DFT-LDA run on Al2As3Ga2Sb (Cmm2) (remark: doubtful: it includes the strain energy of another functional's geometry) finished: energy of mixing from Al4SbAs3 and Ga4SbAs3 in the P-43m structure = 4.590 meV/atom